Computed values

K5Sb2As2 [C2/m, #12] by r²SCAN+rVV10 → states at Fermi level with spin-orbit coupling 0.18 per eV per atom
PrNi2Sb2 [I4/mmm, #139] by r2SCAN → states at Fermi level with spin-orbit coupling 0.36 per eV per atom
La3Ir2In3 [P-62m, #189] by r2SCAN → states at Fermi level with spin-orbit coupling 0.68 per eV per atom
LaIr2Ga9 [P6/mmm, #191] by r2SCAN → states at Fermi level with spin-orbit coupling 0.21 per eV per atom
Ca2LaAu2 [Pmmn, #59] by r2SCAN → states at Fermi level with spin-orbit coupling 0.78 per eV per atom
HfIr4Al3 [P4/mmm] by r2SCAN → states at Fermi level with spin-orbit coupling 0.27 per eV per atom, cohesive energy with spin-orbit coupling 6.30 eV/atom
Sc4Rh2PtIn [R-3m] by r2SCAN → states at Fermi level with spin-orbit coupling 0.54 per eV per atom
Sc3Ir2Zn [Cmmm, #65] by r2SCAN → states at Fermi level with spin-orbit coupling 0.47 per eV per atom, cohesive energy with spin-orbit coupling 5.27 eV/atom
Y2Pd3PtSi4 [P-4m2, #115] by r2SCAN → states at Fermi level with spin-orbit coupling 0.42 per eV per atom
PdPt4Au4 [I4/mmm, #139] by r2SCAN → states at Fermi level with spin-orbit coupling 0.79 per eV per atom
Y3PtGa3Sn2 [P-62m] by r2SCAN → states at Fermi level with spin-orbit coupling 0.40 per eV per atom
Ta3MoZn8 [P3m1, #156] by r2SCAN → states at Fermi level with spin-orbit coupling 0.38 per eV per atom
Ta5Mo2 [P-1, #2] by r2SCAN → states at Fermi level with spin-orbit coupling 0.98 per eV per atom
Ni21Pt2B6 [Fm-3m, #225] by r2SCAN → states at Fermi level with spin-orbit coupling 0.88 per eV per atom, cohesive energy with spin-orbit coupling 5.14 eV/atom
VTe5 [Cmcm, #63] by r²SCAN+rVV10 → states at Fermi level with spin-orbit coupling 0.13 per eV per atom
L21 YAu2In by r2SCAN → states at Fermi level with spin-orbit coupling 0.39 per eV per atom